Simulation summary

Formula	Symmetry	Case	Functional	Remark	Result
ZnCoRuTa	F-43m, cubic	-	HSE06	doubtful	computed smallest direct gap 0.243 eV
Ni₂YCaAs₂	P-3m1, trigonal	Ca-site Zr, substitution level 1/4	HSE06	-	density of states within about 0.4 eV of the Fermi level 0.233 states/eV per atom
Ag₃Pd (10-11)	P6₃/mmc, hexagonal	10.1 Å thick layer	r2SCAN	-	density of states within about 0.2 eV of the Fermi level 0.239 states/eV per atom
Cu₅Au	P-62m, hexagonal	neutral Cu vacancy (next to 2 Au and 10 Cu), in the copper-rich limit, using a cell of 36 atoms	HSE06	doubtful: it includes the strain energy of another functional's geometry	formation energy 0.77 eV
BiLa₄AsSe₂	P2/m, monoclinic	-	vdW-DF3-opt1	doubtful: it includes the strain energy of another functional's geometry	formation energy -1.68 eV/atom
ZrSbSe (100)	Immm, orthorhombic	9.4 Å thick layer	HSE06	-	work function 4.01 eV
GaPd₂Ba (11-20)	R-3m, rhombohedral	6.6 Å thick layer	PET-OMat-S (machine-learned potential)	-	surface energy 0.73 J/m2
Co₅Mo (10-10)	P-62m, hexagonal	15.1 Å thick layer	r2SCAN	doubtful	work function 4.54 eV
ZnRh (110)	Pm-3m, cubic	6.3 Å thick layer	PET-OMAD-S (machine-learned potential)	-	surface energy 1.87 J/m2
BiLiF₄ (101)	I4₁/a, tetragonal	4.8 Å thick layer	HSE06	-	surface energy 0.40 J/m2
CdMg₂N₂ (110)	I4/mmm, tetragonal	4.4 Å thick layer	LDA	-	ionization energy 4.31 eV
Al₂ZnCu₃ (001)	Imma, orthorhombic	18.8 Å thick layer	vdW-DF2	doubtful: it includes the strain energy of another functional's geometry	surface energy 0.29 J/m2
In₄MnMgSe₈	R3m, rhombohedral	Se-site I (next to 4 In), substitution level 1/16	BEEF-vdW	not the ground state	density of states within about 0.4 eV of the Fermi level 0.128 states/eV per atom; spin polarisation near the Fermi level -11.21 %; net spin moment of the cell 9.522 μB; largest spin moment on one atom 4.292 μB
TaMgGe	-	(001)-oriented film, about 14 Å thick, orientation given in the ordered crystal's axes, with aluminum in place of the outermost magnesium	PBEsol	-	mean distance to the nearest neighbour 2.749 Å; height between the outermost atoms 11.26 Å; distance from a replaced site to the nearest atom of the rest of the film 2.806 Å
Al₄CuIr₃ (110)	P4/mmm, tetragonal	4.2 Å thick layer	HSE06	-	computed band gap 0.00 eV
CuCo₃TaTi	R3m, rhombohedral	neutral Ti-on-Ta antisite defect, 24-atom cell, chemical potentials of the pure elements	PET-OMat-S (machine-learned potential)	-	formation energy -0.36 eV